DFT (r2SCAN) predicts that sodium metaantimonate (NaSbO3) [Cmcm, #63] (+2% uniaxial strain along [010], other dimensions held) has a conduction-band effective mass of 0.45 m₀.
PBEsol+DMFT gives Mn2FeSn [P4/mmm] a computed band gap of 0.0 eV.